Calculated properties

Within BEEF-vdW, neutral antisite vanadium on the tungsten sublattice in V3W [Fm-3m] (32-atom cell) (remark: doubtful: the average over energy may be far from the value at the Fermi level itself, and can even change the other way) is found to have an average DOS within approximately ±0.4 eV of the Fermi level of 1.419 states/eV per atom. Within rVV10, a neutral sulfur interstitial in S8TaZr3 [R-3m] (24-atom cell) is found to have an average DOS within approximately ±0.4 eV of the Fermi level of 0.348 states/eV per atom. A neutral hafnium vacancy defect in Fe9Hf2Zr [R-3m] (36-atom cell) was studied in vdW-DF-C09, where its average DOS within approximately ±0.4 eV of the Fermi level equals 1.077 states/eV per atom, its spin polarisation in the vicinity of the Fermi level equals -7.54 %, its net spin magnetic moment per cell equals 38.75 μB and its largest on-site spin moment equals 1.761 μB. Within vdW-DF-C09, GaY4Zn3 [R-3m] is found to have an average DOS within approximately ±0.4 eV of the Fermi level of 0.829 states/eV per atom. Co8NiB2Si4 [I-42m] was studied in LDA, where its average DOS within approximately ±0.4 eV of the Fermi level equals 0.845 states/eV per atom. Within OFR2, a neutral strontium vacancy defect in Nb4O12Sr3 [Im-3] (38-atom cell) is found to have an average DOS within approximately ±0.4 eV of the Fermi level of 0.153 states/eV per atom. A neutral O interstitial in SrW4O12 [Im-3m] (34-atom cell) was studied in HSE, where its average DOS within approximately ±0.4 eV of the Fermi level equals 0.289 states/eV per atom. Within HSE, neutral antisite palladium on the strontium sublattice in BaMgPdSr [R3m] (28-atom cell) is found to have an average DOS within approximately ±0.4 eV of the Fermi level of 0.588 states/eV per atom. Within HSE, Se5TeY5 [P-1] is found to have an average DOS within approximately ±0.4 eV of the Fermi level of 0.301 states/eV per atom. Within rev-vdW-DF2, GeSb3Si2Te9 [Cm] is found to have an average DOS within approximately ±0.4 eV of the Fermi level of 0.439 states/eV per atom and a mixing energy relative to GeSbTe3 and SiSbTe3 in the R3m structure of -3.41 meV/atom. Aluminum replacing gallium in As3GaHf2 [P-4m2] (1 in 8) was studied in AM05, where its average DOS within approximately ±0.4 eV of the Fermi level equals 0.354 states/eV per atom. Manganese replacing copper in orthorhombic Cu2GeSe3 (1 in 10) was studied in r²SCAN+rVV10, where its average DOS within approximately ±0.4 eV of the Fermi level equals 0.167 states/eV per atom, its spin polarisation in the vicinity of the Fermi level equals 0.90 %, its net spin magnetic moment per cell equals 4.817 μB and its largest on-site spin moment equals 4.343 μB. Within GGA-PBEsol, CoFeN4Sr2 [Cmc21] is found to have an average DOS within approximately ±0.4 eV of the Fermi level of 0.592 states/eV per atom and a mixing energy relative to SrFeN2 and SrCoN2 in the Cmce structure of -14.41 meV/atom. Sulfur replacing arsenic in As2Cu2Hf [P-3m1] (1 in 18) was studied in r²SCAN, where its average DOS within approximately ±0.4 eV of the Fermi level equals 0.224 states/eV per atom. Gold replacing indium (site 2 of 2) in In3Te4 [R-3m] (1 in 12) was studied in r²SCAN+D3(BJ) (remark: doubtful), where its average DOS within approximately ±0.4 eV of the Fermi level equals 0.292 states/eV per atom. Within SCAN+rVV10, MoSe2TaTe2 [P3m1] is found to have an average DOS within approximately ±0.4 eV of the Fermi level of 0.326 states/eV per atom and a spin polarisation in the vicinity of the Fermi level of -17.34 %. Al4GaPt [I41/amd] was studied in TASK, where its average DOS within approximately ±0.4 eV of the Fermi level equals 0.203 states/eV per atom. Within r²SCAN, nitrogen replacing carbon (next to 2 Nb and 2 Si) in C3NbSi2 [Cm] (1 in 15) is found to have an average DOS within approximately ±0.4 eV of the Fermi level of 0.317 states/eV per atom. Within optB88-vdW, a neutral As-on-N antisite (next to 4 Al) in Ga2Al4N3As3 [P3m1] (36-atom cell) is found to have an average DOS within approximately ±0.4 eV of the Fermi level of 0.091 states/eV per atom. Ru substituting for Rh in Y2Ir3Rh [R-3m] (1 in 4) was studied in r²SCAN, where its average DOS within approximately ±0.4 eV of the Fermi level equals 0.751 states/eV per atom. Hf2MnFeIr2Al2 [P-4m2] was studied in GGA-PBEsol, where its average DOS within approximately ±0.4 eV of the Fermi level equals 0.649 states/eV per atom, its spin polarisation in the vicinity of the Fermi level equals -53.98 % and its largest on-site spin moment equals 1.007 μB. Gold replacing rhodium in C15 LaRh2 (1 in 16) was studied in r²SCAN (remark: doubtful: the average over energy may be far from the value at the Fermi level itself, and can even change the other way), where its average DOS within approximately ±0.4 eV of the Fermi level equals 0.563 states/eV per atom. Mercury replacing aluminum (4-fold site) in Al4Ba7Ge9 [Fmm2] (1 in 8) was studied in vdW-DF-cx, where its average DOS within approximately ±0.4 eV of the Fermi level equals 0.342 states/eV per atom. Bismuth replacing antimony (next to 2 B) in BIn2Sb3 [I-4m2] (1 in 15) was studied in HSE, where its average DOS within approximately ±0.4 eV of the Fermi level equals 0.067 states/eV per atom. Within r²SCAN, potassium replacing lanthanum in FeIn8La2 [P4/mmm] (1 in 8) (remark: not the ground state) is found to have an average DOS within approximately ±0.4 eV of the Fermi level of 0.498 states/eV per atom, a spin polarisation in the vicinity of the Fermi level of -11.08 % and a largest on-site spin moment of 2.626 μB. Within HSE, Ni4Pd3Pt [I4/mmm] is found to have an average DOS within approximately ±0.4 eV of the Fermi level of 0.395 states/eV per atom, a spin polarisation in the vicinity of the Fermi level of -49.84 % and a largest on-site spin moment of 1.246 μB. Neutral antisite aluminum on the rhodium sublattice in Al2Hf3InNiRh2 [Cm] (27-atom cell) was studied in r²SCAN, where its average DOS within approximately ±0.4 eV of the Fermi level equals 0.370 states/eV per atom. Chlorine replacing sulfur in rock-salt LuS [Fm-3m] (25% Cl) was studied in WC, where its average DOS within approximately ±0.4 eV of the Fermi level equals 0.483 states/eV per atom. Within rSCAN, MnZn [Pm-3m] is found to have an average DOS within approximately ±0.4 eV of the Fermi level of 0.484 states/eV per atom, a spin polarisation in the vicinity of the Fermi level of -41.73 % and a largest on-site spin moment of 3.870 μB. When Mn0.50Zn0.50 (alloy, β1, CsCl type, Pm-3m) is measured, the ordered moment is 3.4 μB (for Mn, canted, total Mn moment, neutron diffraction). Ba substituting for Sr (site 1 of 2) in SrAuP [P-6m2] (1 in 12) was studied in r²SCAN, where its average DOS within approximately ±0.4 eV of the Fermi level equals 0.163 states/eV per atom. Potassium replacing strontium in PtSr3 [P312] (1 in 18) was studied in r²SCAN, where its average DOS within approximately ±0.4 eV of the Fermi level equals 0.547 states/eV per atom. Within LDA, MoSe8VW2 [Pmm2] is found to have an average DOS within approximately ±0.4 eV of the Fermi level of 0.365 states/eV per atom.